DFT-PBEsol gives Al$_{3}$Ni$_{2}$Co in No. 123 a near-Fermi-level density of states (DOS, window half-width ≈ 0.2 eV) of 0.487 states/eV per atom.